With DFT-HSE06, we obtain for monoclinic CaPbCdO$_2$I$_2$ (space group Cm, monoclinic) (remark: doubtful) an electron effective mass of 0.63 m_e.
Calculations on rhombohedral Ag$_2$HfCl$_6$ (space group R$\bar{3}$, rhombohedral) with DFT-r2SCAN yield an electron effective mass of 1.37 m_e.
With AM05, we obtain for Li2SrGeSe2S2 (space group Fmm2) an electron effective mass of 0.41 m_e.
With DFT-PBEsol, we obtain for monoclinic Sr$_2$MnCdO$_2$Se$_2$ (space group Cm, monoclinic) an electron effective mass of 0.24 m_e.
Calculations on monoclinic CsK$_2$H$_6$N$_3$ (space group Cm, monoclinic) with mTASK yield an electron effective mass of 0.55 m_e.
Calculations on tetragonal Pb$_3$Hf$_2$O$_7$ (space group I4/mmm, tetragonal) with MGGAC yield an electron effective mass of 0.41 m_e.
Calculations on monoclinic NaTlFe$_2$Se$_4$ (space group C2, monoclinic) with DFT-r2SCAN (remark: doubtful: it relaxed to a cell whose proportions differ from the given one's by over 8%) yield an electron effective mass of 3.55 m_e.
With DFT (LDA), we obtain for tetragonal Ti$_2$Ir$_2$BiSb (space group P$\bar{4}$m2, tetragonal) (remark: doubtful) an electron effective mass of 0.66 m_e.
With DFT-PBEsol, we obtain for BeZnS2 (space group Cm) an electron effective mass of 0.40 m_e.
Calculations on monoclinic Rh$_2$Bi$_2$SeS (space group P2$_1$, monoclinic) with TASK (remark: doubtful) yield an electron effective mass of 0.43 m_e.
Calculations on tetragonal ordered Hg$_{0.2}$Zn$_{0.8}$S (space group I$\bar{4}$, tetragonal) with r²SCAN+SOC yield an electron effective mass of 0.18 m_e.
With DFT-PBEsol, we obtain for rhombohedral Pb$_3$MgSe$_2$Te$_2$ (space group R3m, rhombohedral) an electron effective mass of 0.20 m_e.